formula & symmetry & case & method & result \\
\hline
monoclinic NbWMoC$_{3}$ & Cm & - & HSEsol & density of electronic states g(E) within roughly 0.2 eV on either side of the Fermi level 0.412 states/eV per atom \\
trigonal ZrCo$_{2}$P$_{2}$ & P$\bar{3}$m1 & at 1.5 GPa & mBEEF & density of electronic states g(E) within roughly 0.2 eV on either side of the Fermi level 0.792 states/eV per atom \\
Mn4BC & I422 & - & r2SCAN & density of electronic states g(E) within roughly 0.2 eV on either side of the Fermi level 1.079 states/eV per atom \\
orthorhombic Rh$_{5}$Pb$_{3}$ & Cmmm & - & PBEsol & density of electronic states g(E) within roughly 0.2 eV on either side of the Fermi level 0.608 states/eV per atom; Hill shear modulus 61.01 GPa; Hill-averaged Young's modulus 163.7 GPa; Poisson's ratio from the Hill-averaged bulk and shear moduli 0.342; speed of sound (longitudinal, polycrystalline) 4.255 km/s; shear sound speed (polycrystalline) 2.087 km/s \\